crystal; symmetry; case; method; remark; result
TlMg2Li; Fm-3m; r2SCAN-relaxed structure; LAK; the lattice has imaginary phonons at 295 K in one or more functionals; "areal ballistic conductance for transport normal to the (001) plane 0.346 ×10¹⁵ S/m²; areal ballistic conductance for transport normal to the (110) plane 0.349 ×10¹⁵ S/m²; areal ballistic conductance for transport normal to the (111) plane 0.347 ×10¹⁵ S/m²"
reaction Al(CH3CH(CH2)CH3)(EtCp)* → Al(CH3CH(CH2)CH3)* + (EtCp)* on Al/Co-terminated CoAl(110); -; -; optB88-vdW//rev-vdW-DF2; "this method puts whole depositions too far uphill; the program warned about an electronic state"; reaction energy with each species adsorbed separately 0.00 eV
bare Mo(110); -; "C atom (in C6H5S; bonded to 2 C and S, and to Mo of the surface) of reacted PhSH (split into C6H5S (on Mo) and H (on Mo)), coverage 0.89 per nm²"; RPBE ΔSCF on r2SCAN+rVV10 geometries; "not checked against measurements; other products may be lower"; core-level C 1s binding-energy shift (relative to C bonded to 2 C and S in gaseous PhSH, after adding the adsorbate-free surface's work function) -2.09 eV
the gas-phase dissociative electron attachment e⁻ + AlH(SiMe3) → AlH + SiMe3⁻; -; -; PBE0-D3(BJ)//ωB97X-D3(BJ); not checked against measurements; 0 K thermochemical limit for the reaction 0.92 eV
OH-terminated amorphous SiO2 (4.1 OH nm⁻²); -; "bis(ethylcyclopentadienyl)ruthenium adsorbed on a full inhibitor layer of bis(dimethylamino)dimethylsilane (bound by SiMe2(NMe2)2 + H* → SiC4H12N* + C2H7N; 2.1 per nm²), A = 1.45 nm² per cell"; ωB97M-V//r2SCAN+rVV10; "not checked against measurements; one patch of a glass that a learned potential made; the slab has a lower form"; adsorption energy for molecular (undissociated) adsorption, negative if favourable -0.91 eV
SiHI3_ads → SiI3_ads + H_ads on silicon-terminated CoSi2(111); -; -; harmonic transition-state theory on r2SCAN+rVV10//rev-vdW-DF2; "the same calculation in rev-vdW-DF2 missed its lab check on barriers; the saddle is mainly another motion than the bond's breaking"; "log10 of the forward rate constant in s⁻¹ at 200 °C 11.7; log10 of the forward rate constant in s⁻¹ at 300 °C 11.9; log10 of the forward rate constant in s⁻¹ at 400 °C 12.0; log10(k_rev/s⁻¹) at 300 °C, per site at unit coverages -1.0; log₁₀ of the surface reaction probability per collision from the gas phase at 300 °C -0.3"
single Cl atom adsorbed on Al(111); -; -; transition-state theory on PBEsol with r2SCAN+rVV10's prefactor; the same calculation in r2SCAN+rVV10 missed its lab check on barriers; "hop frequency per pathway in the easiest direction at 25 °C 3.6e+10 s⁻¹; hop frequency per pathway in the easiest direction at 100 °C 7.7e+10 s⁻¹"
AlOs; Pm-3m; B at a vacancy trap on the Os sublattice, B next to 7 Os and 1 Al, one Al atom moved from its own site to a site of Os, including the vacancy's formation, B taken from α-rhombohedral B, removed Os referred to the pure element; r²SCAN; not checked against measurements; solution energy E_sol excluding zero-point energy 1.91 eV
polar orthorhombic (Pca21) Hf0.5Zr0.5O2 with Gd on 3.12% of the cation sites and Ta on 3.12% of the cation sites; -; stress-free, one quasi-random Hf15Zr15GdTaO64 cell, single domain, axis 1 the long one and 3 along the polarization as counted from fluorite; DFT-LDA; not checked against measurements; "piezoelectric strain coefficient d33 -3.2 pm/V; piezoelectric strain coefficient d31 -1.3 pm/V; piezoelectric strain coefficient d32 -2.2 pm/V; piezoelectric strain coefficient d15 -1.8 pm/V; piezoelectric strain coefficient d24 8.4 pm/V; d33,f of a substrate-clamped film along the c axis -4.41 pm/V"
SnLiS2; R-3m; r2SCAN-relaxed structure; r2SCAN + Boltzmann transport with a constant relaxation time; "this method missed its lab check on Hall coefficients for a constant mean free path; the lattice has imaginary phonons at 295 K in one or more functionals; the mean Hall coefficient's sign depends on the scattering that is assumed"; "ordinary Hall coefficient for B ∥ a and ωcτ ≪ 1 at 295 K (RH < 0 for electrons) 0.972 ×10⁻¹⁰ m³/C; low-field ordinary Hall coefficient RH at 295 K for B ∥ c -3.61 ×10⁻¹⁰ m³/C; direction-averaged ordinary low-field Hall coefficient RH at 295 K (negative for electrons) -0.555 ×10⁻¹⁰ m³/C"
bare α-Al2O3(0001); -; Cl atom (bonded to Al of the surface) of reacted SiCl4 (split into Cl3Si (on Al and O) and Cl (on Al)), coverage 0.73 per nm²; HSE06 ΔSCF on r2SCAN+rVV10 geometries; "not checked against measurements; other products may be lower"; Cl 2p3/2 binding energy shift relative to Cl bonded to Si in gas-phase SiCl4 -3.90 eV
homogeneous gas-phase silylation step TiI4 + Si2H6 → Ti(SiH3)I3 + SiH3I; -; -; ωB97X-D3(BJ); -; "Ti-Si bond length in the first product (bond formed by the reaction) 2.50 Å; Ti-Si Mayer BO (bond formed, product 1) 0.95; q_Ti (Hirshfeld, product 1) 0.18 e; Si–I internuclear separation for the new bond in the second-listed product 2.42 Å; Mayer bond index for the Si-I bond formed in the second product 1.14; Hirshfeld charge on Si in the second product 0.28 e"
wurtzite AlN; P6_3mc; gold atom occupying an aluminum lattice site; DD-RSH-CAM; "spin-orbit coupling matters here, and is left out; less sure for a partly filled d or f shell"; "trap level Et − Ev (+2/+1) 0.36 eV; trap depth Ec − Et (+2/+1) 6.04 eV; trap level Et − Ev (+1/0) 1.79 eV; trap depth Ec − Et (+1/0) 4.61 eV; trap level Et − Ev (0/−1) 2.51 eV; trap depth Ec − Et (0/−1) 3.89 eV"
the gas-phase reaction GeH3(OiPr) → GeH3(OH) + propene; -; -; transition-state theory on CCSD(T)//PBE0-D3(BJ); not checked against measurements; "common logarithm of the unimolecular rate coefficient in the high-pressure limit (s⁻¹), 200 °C -15.3; common logarithm of the unimolecular rate coefficient in the high-pressure limit (s⁻¹), 300 °C -10.2; common logarithm of the unimolecular rate coefficient in the high-pressure limit (s⁻¹), 400 °C -6.6"
bare W(110); -; "(cyclopentadienyl)tris(dimethylamido)hafnium adsorbed on a full inhibitor layer of pyrrole (bound by pyrrole → C4H4N* + ½ H2; 4.7 per nm²), less one molecule per cell,, 1.48 nm² cell"; transition-state theory on rev-vdW-DF2//r2SCAN+rVV10; "not checked against measurements; with estimated vibrations"; "Arrhenius E_des for intact molecular desorption at 250 °C 0.86 eV; 150 °C rate constant for desorption as the intact molecule, as log10(k/s⁻¹) 8.8; 250 °C rate constant for desorption as the intact molecule, as log10(k/s⁻¹) 10.8; 350 °C rate constant for desorption as the intact molecule, as log10(k/s⁻¹) 12.1"
loss of one H atom from adsorbed CH2CHCHCH2 to the surface, forming CH2CHCHCH* and H*, on Al-terminated CuAl2(001) (θ phase); -; -; harmonic transition-state theory on optB88-vdW//rev-vdW-DF2; the same calculation in rev-vdW-DF2 missed its lab check on barriers; "log10 of the forward rate constant in s⁻¹ at 200 °C -3.4; log10 of the forward rate constant in s⁻¹ at 300 °C -0.4; log10 of the forward rate constant in s⁻¹ at 400 °C 1.7; log10(k_rev/s⁻¹) at 300 °C, per site at unit coverages 1.9; log₁₀ of the surface reaction probability per collision from the gas phase at 300 °C -2.5"
gas-phase reaction OCHCHCO → CHCHO + CO; -; -; a collision-limit estimate on ωB97M(2)//PBE0-D3(BJ) with Lindemann falloff; "not checked against measurements; a species has a lower, rearranged form; the products need a change of spin"; decadic logarithm of the maximum rate coefficient in s⁻¹ at 300 °C in 100 Pa of N2 -12.4
AlHF_ads → AlF_ads + H_ads on aluminum-terminated Al3Ti(110); -; -; r2SCAN+rVV10//rev-vdW-DF2; the same calculation in rev-vdW-DF2 missed its lab check; Ea from the adsorbed reactant 0.47 eV
gaseous OsS; -; name: osmium monosulfide; ωB97M-V//ωB97X-D3(BJ); -; "Os 5d weight in the excess-electron MO of the relaxed anion 100 %; r_rms of the extra electron's orbital in the relaxed anion 1.2 Å"
extra Sr atom in OSG (SiCOH) with a methyl group on every Si; -; averaged over cells with only the lowest-energy site of each counted; DD-PBE0 on r2SCAN geometries; "not checked against measurements; the glass is a bond-switching model"; trap level Et − Ev (+2/0) 5.87 eV
hexagonal wurtzite Zn0.67Mg0.33O(0001) slab between the N-terminated (111) surfaces of two TaN electrodes shorted together; -; 8 cation layers thick, ordered alloy with minority cations in zigzag chains, rock-salt TaN strained to match the film, abrupt interfaces, single domain; PBEsol with a finer k-mesh on r2SCAN+rVV10 geometries; "the same calculation in HSE06 missed its lab check; an electrode reconstructed; sensitive to the k-mesh; carriers spilled into the film in r2SCAN+rVV10, so barriers and fields reflect a pinned band edge, not the interface"; "electron barrier height for polarization directed away from the interface -0.54 eV; φBn at the interface where P points from the film into the electrode -0.10 eV; hole barrier height for polarization directed away from the interface 2.16 eV; hole injection barrier at the electrode to which the polarization points 1.73 eV"
diamond cubic Si; Fd-3m; N on Si's site next to interstitial O, charge 0, spin 1/2, about C1 symmetry, nucleus: Si with 4 Si at 2.35 to 2.36 Å, 3.74 Å from the atom with the most spin; PBEsol on HSE06 geometries; -; net unpaired spin inside the atomic Voronoi polyhedron 0.036 electrons
gas-phase reaction Y(vinyl)Cl2 → YCl2 + vinyl; -; -; PBE0-D3(BJ); not checked against measurements; "bond-breaking enthalpy at 298 K 330.4 kJ mol⁻¹; entropy of reaction at 298 K and 1 bar 160 J/(mol K)"
TiSi2(001) (Strukturbericht C54, clean surface); -; "surface Ti atom (bonded to 7 Si, and to N of the adsorbate; level with the adsorbate-free surface's top heavy atom) beside intact adsorbed N2O, adsorbed at an areal density of 0.64/nm²"; RPBE ΔSCF on r2SCAN+rVV10 geometries; "its lab check passed, but had no case like this; the thin slab distorts; the surface is metastable, as it has a lower form; at best metastable, as a reacted form is lower"; Ti 2p3/2 BE shift from the substrate signal 0.50 eV
wet-etch step in which HF in water breaks the Si-O bond of the SiO2 cluster model Si(OSiH3)(OH)2-OH; -; 3 added explicit waters, c(etchant) = 1 mol/L, along the associative path; PBE0-D3(BJ)/SMD//B3LYP-D4; this method missed its lab check; "complexation free energy at 25 °C (reactant complex minus separated reactants) 12.0 kJ mol⁻¹; relative Gibbs free energy of TS1 (Si-F bond forming and 2 H transfers, 25 °C, separated reactants set to zero) 56.0 kJ mol⁻¹; ΔG of the first intermediate (adduct) vs. separated reactants at 25 °C 41.7 kJ mol⁻¹; ΔG‡(TS2, H transfer) measured from the separated reactants at 25 °C 49.1 kJ mol⁻¹; relative Gibbs energy of the adduct INT2 (25 °C, separated reactants as zero) 21.4 kJ mol⁻¹; relative Gibbs energy of intermediate 3 (adduct, 25 °C, separated reactants = 0) 23.4 kJ mol⁻¹"
NH2/NH-terminated amorphous Si3N4 (4.3 NH2/nm², 4.3 NH/nm²); -; "tetrakis(dimethylamido)hafnium adsorbed on a full inhibitor layer of HCOOH (bound by HCOOH + NH2* → CHO2* + NH3; 4.3 per nm²), A = 1.16 nm² per cell"; r2SCAN+rVV10; "one patch of a glass that a learned potential made; the slab has a lower form"; "nearest-neighbor distance from the molecule's Hf to inhibitor O 2.42 Å; Δz of the precursor's Hf from the undisturbed layer's top heavy atom, positive above it 1.8 Å; Bader charge of the adsorbate 0.02 e"
(10-10) face of GaN whose topmost Ga atoms each carry one NH2 and whose topmost N atoms each carry one H; -; band of the scissor of NH2 bonded to Ga (6 modes per cell), in-plane cell area of 1.0 nm²; r2SCAN+rVV10; -; "intensity-weighted ⟨ν̃_harm⟩ 1554 cm⁻¹; harmonic wavenumber with deuterium substituted for hydrogen 1143 cm⁻¹"
gaseous GeCl2(OH2)⁻; -; doublet, in loosely held pieces, anion of: aquadichlorogermanium; ωB97X-D3(BJ); -; "zero-point energy 0.709 eV; lowest normal-mode frequency (harmonic) 21 cm⁻¹; highest harmonic frequency 3821 cm⁻¹"
zinc-blende InP; F-43m; arsenic atom occupying a phosphorus lattice site, charge state q = 0; HSE; -; "As–In distance to the 4 nearest In neighbors 2.62 Å; As–In stretching force constant for the 4 nearest In neighbors 5.9 eV/Å²"
gaseous C6H5Cl; -; name: chlorobenzene; r2SCAN-D4//ωB97X-D3(BJ); -; adiabatic ionization potential 8.76 eV
amorphous InGaZnO4 quenched at 270 K/ps; -; "O atom (of a hydroxyl; neighbours Ga at 1.97 Å (which has 5 O), In at 2.22 Å (6 O), In at 2.48 Å (6 O); H at 0.978 Å; 0.98 Å from the defect) at an O vacancy holding two H (charge +2; as one H on metal and a hydroxyl; the missing O was bonded to 2 In and 2 Zn; nearest metals Zn at 1.7 Å, Zn at 1.9 Å, In at 2.9 Å, In at 3.4 Å and Ga at 3.5 Å)"; LAK on r2SCAN geometries; "such values missed their lab check; a learned potential made the glass; includes a lasting rearrangement of the glass"; "¹⁷O QCC (C_Q) -5.94 MHz; electric field gradient asymmetry parameter 0.28"
Cl elimination from adsorbed cyclo[CH(SiCl)CHCHCHCH] to adsorbed cyclo[CH(Si)CHCHCHCH] plus adsorbed Cl on the Si-terminated NbSi2(10-12) surface; -; -; rev-vdW-DF2; not checked against measurements; reaction energy with each species adsorbed separately -0.65 eV